Q: What does MACE-MPA-0 (machine-learned potential) give for a (110)-oriented surface of PdAu (Pm3̄m) (13.7 Å film)?
A: The surface formation energy is 1.08 J/m^2.